[PET-OMAD-S (machine-learned potential)] CuNi2AuIn2 (Cmmm), +3% uniaxial strain along [001], other dimensions held: energy relative to the unstrained cell = 8.744 meV/atom, uniaxial stress, positive in tension = 5.346 GPa
[r2SCAN meta-GGA] CaTiPb2O6 (F-43m, no. 216), in the CaZrPb2O6 lattice: onset of strong absorption (10 per μm) = 2.855 eV, reflectance at 589 nm = 22.25 %, refractive index at 589 nm = 2.786, extinction coefficient at 589 nm = 0.002, refractive index at 193 nm = 1.946, extinction coefficient at 193 nm = 1.605
[MS1] AlSBr (P2_1/m, no. 11), in the AlSCl lattice: calculated smallest direct gap = 3.428 eV
[GGA-PBEsol] Ag4Co (Ibam, no. 72), ε_[100] = +0.75%, uniaxial: calculated band gap = 0.00 eV
[HSE06 hybrid DFT] Pt10PbSi (Pmmm): formation energy = -0.22 eV/atom
[r²SCAN-L] HfSn2 (Cmcm, no. 63): reflectance at 589 nm = 56.59 %, refractive index at 589 nm = 3.994, extinction coefficient at 589 nm = 3.445, refractive index at 193 nm = 0.859, extinction coefficient at 193 nm = 2.762
[GGA-PBEsol] Sb4SeTe5 (Imm2, no. 44): density of states within about 0.2 eV of the Fermi level = 0.651 states/eV per atom
[PET-OMat-S (machine-learned potential)] Rh4AgCu (Amm2, no. 38) (remark: without LO-TO splitting): highest zone-center phonon = 227 cm-1
[MACE-MPA-0 (machine-learned potential)] Y4Sc3GaO12 (P-1) (remark: without LO-TO splitting): highest zone-center phonon = 645 cm-1
[LDA (VWN)] Zr2Ta2NbRu (C2/m, no. 12): calculated band gap = 0.00 eV
[GGA-PBEsol] β-CuCNS (R3m), -3% biaxial strain in the (10-10) plane: energy relative to the unstrained cell = 14.41 meV/atom, mean in-plane stress, positive in tension = -4.392 GPa
[HSE06 hybrid DFT] WCu7 (Fm-3m, no. 225): bulk modulus = 148 GPa